- Pbcn MgNb2O6(100) on C2/c SnNb2O6(100): r2SCAN+rVV10 interfacial work of separation 1.79 J/m^2, shortest interatomic distance across the interface 1.99 Å, interface dipole potential -1.58 eV
- film of FeAl6(001) on Co2Si(001): r2SCAN+rVV10 interfacial work of separation 3.75 J/m^2, shortest interatomic distance across the interface 2.27 Å, contact potential difference (CPD) -0.57 eV
- film of Cu2SiSe3(010) on AgCl(110): r2SCAN+rVV10 interfacial work of separation 0.82 J/m^2, shortest interatomic distance across the interface 2.18 Å, interface dipole potential 0.30 eV
- film of Nb2Se(001) on t-ZrO2(001): r2SCAN+rVV10 (remark: this method failed a lab check: work of separation) interfacial work of separation 1.01 J/m^2
- P42/nmc HfO2(001) on R-3c GaF3(01-12): r2SCAN+rVV10 interfacial work of separation 1.98 J/m^2, shortest interatomic distance across the interface 1.93 Å, interface dipole potential -2.17 eV
- film of BaSe3(001) on CsH(100): r2SCAN+rVV10 interfacial work of separation 0.58 J/m^2, shortest interatomic distance across the interface 1.48 Å, interface dipole potential 2.16 eV
- Fm-3m Rb2PtCl6(111) on P-1 Fe3Al2Si3(001): r2SCAN+rVV10 interfacial work of separation 1.18 J/m^2, shortest interatomic distance across the interface 2.22 Å, interface dipole potential 0.76 eV
- Pnma Ca3SiO(110) on Fddd BaAu2P4(011): r2SCAN+rVV10 interfacial work of separation 1.74 J/m^2, shortest interatomic distance across the interface 2.28 Å, interface dipole potential -1.66 eV
- Os(0001) on top of WO3(010) (monoclinic tungsten trioxide type): r2SCAN+rVV10 (remark: this method failed a lab check: a work of adhesion's change between two substrates) interfacial work of separation 0.88 J/m^2, work of adhesion (capped at twice the metal surface energy) 0.88 J/m^2, equilibrium contact angle 139 degrees
- Fe(110) on top of TaN(10−11) (ε-TaN structure): r2SCAN+rVV10 interfacial work of separation 3.71 J/m^2, work of adhesion (capped at twice the metal surface energy) 3.71 J/m^2, equilibrium contact angle 72 degrees, metal–substrate distance 1.55 Å
- film of t-HfO2(100) on TiO2(110) [P4_2/mnm]: r2SCAN+rVV10 interfacial work of separation 1.47 J/m^2, shortest interatomic distance across the interface 1.73 Å, interface dipole potential -1.46 eV
- I-42m NiSi3P4(101) on Pnna BiTaO4(010): r2SCAN+rVV10 interfacial work of separation 1.30 J/m^2, shortest interatomic distance across the interface 1.61 Å, interface dipole potential 1.87 eV
- Fddd Sc2Se3(001) on R-3c LaAlO3(10-14): r2SCAN+rVV10 interfacial work of separation 1.42 J/m^2, shortest interatomic distance across the interface 1.92 Å, interface dipole potential 0.13 eV
- NiAl(110) on top of V-terminated V3Si(111) (A15 type): r2SCAN+rVV10 interfacial work of separation 3.37 J/m^2, work of adhesion (capped at twice the metal surface energy) 3.37 J/m^2, equilibrium contact angle 47 degrees, metal–substrate distance 1.81 Å
- Zr(0001) on Li2O(110) (antifluorite structure): r2SCAN+rVV10 (remark: this method failed a lab check: a work of adhesion's change between two substrates) interfacial work of separation 1.78 J/m^2, work of adhesion (capped at twice the metal surface energy) 1.78 J/m^2, equilibrium contact angle 95 degrees
- film of SmRh(100) on ScSe(100): r2SCAN+rVV10 interfacial work of separation 2.42 J/m^2, shortest interatomic distance across the interface 2.41 Å, contact potential difference (CPD) 1.12 eV
- P21/m TaSe3(001) on F-43m InP(110): r2SCAN+rVV10 (remark: this method failed a lab check: work of separation) interfacial work of separation 0.41 J/m^2
- Fddd TiSi2(111) on F-43m AgI(110): r2SCAN+rVV10 (remark: this method failed a lab check: work of separation) interfacial work of separation 0.63 J/m^2
- R-3c Ti2O3(11-20) on Pna21 BeSiN2(100): r2SCAN+rVV10 (remark: this method failed a lab check: work of separation) interfacial work of separation 2.67 J/m^2
- film of MgGeP2(100) on InN(10-10): r2SCAN+rVV10 interfacial work of separation 1.54 J/m^2, shortest interatomic distance across the interface 1.72 Å, interface dipole potential 0.73 eV
- film of KZnF3(100) on PbClF(001): r2SCAN+rVV10 interfacial work of separation 0.62 J/m^2, shortest interatomic distance across the interface 2.48 Å, interface dipole potential 0.82 eV
- CuZn(110) on top of Mg-terminated KMgF3(001) (cubic perovskite type): r2SCAN+rVV10 (remark: this method failed a lab check: a work of adhesion's change between two substrates) interfacial work of separation 0.44 J/m^2, work of adhesion (capped at twice the metal surface energy) 0.44 J/m^2, equilibrium contact angle 137 degrees
- film of AlSb(110) on LaLuO3(001): r2SCAN+rVV10 interfacial work of separation 1.91 J/m^2, shortest interatomic distance across the interface 1.77 Å, interface dipole potential 1.98 eV
- Rh(001) on top of MoN(10−11) (δ-MoN type): r2SCAN+rVV10 interfacial work of separation 4.37 J/m^2, work of adhesion (capped at twice the metal surface energy) 4.37 J/m^2, equilibrium contact angle 65 degrees, metal–substrate distance 1.89 Å
- film of Gd2Sn2O7(110) on Lu2Ti2O7(110): r2SCAN+rVV10 interfacial work of separation 2.88 J/m^2, shortest interatomic distance across the interface 1.95 Å, interface dipole potential -0.14 eV
- film of PtS(101) on Ca4P2O(001): r2SCAN+rVV10 interfacial work of separation 1.17 J/m^2, shortest interatomic distance across the interface 2.23 Å, interface dipole potential 2.34 eV
- Pnma PtSi(100) on Pnma NiGe(101): r2SCAN+rVV10 interfacial work of separation 2.81 J/m^2, shortest interatomic distance across the interface 2.19 Å, contact potential difference (CPD) 0.32 eV
- film of PtSi(011) on Ti3Se4(11-20): r2SCAN+rVV10 interfacial work of separation 0.86 J/m^2, shortest interatomic distance across the interface 2.43 Å, contact potential difference (CPD) 0.55 eV
- bilayer ScAgP2S6: r2SCAN+rVV10 (remark: this method failed a lab check: work of separation) work of adhesion 0.246 J/m^2
- R-3m RbSmO2(10-14) on Pnma CaSnO3(100): r2SCAN+rVV10 interfacial work of separation 1.10 J/m^2, shortest interatomic distance across the interface 2.00 Å, interface dipole potential -2.40 eV
- film of Au(110) on YScO3(001): r2SCAN+rVV10 (remark: this method failed a lab check: work of separation) interfacial work of separation 1.17 J/m^2
- R-3m Tl2O(0001) on R-3 MgPdF6(0001): r2SCAN+rVV10 interfacial work of separation 1.32 J/m^2, shortest interatomic distance across the interface 2.13 Å, interface dipole potential -4.12 eV